{"compound": "Ca3Hg", "space_group": "Pnma", "system": "(010) surface", "method": "r2SCAN", "γ_surf [J m⁻²]": 0.55}
{"compound": "Ca2Ga2Se2S3 (001) surface", "space_group": "Pbca, orthorhombic", "method": "r2SCAN", "γ_surf [J m⁻²]": 0.31}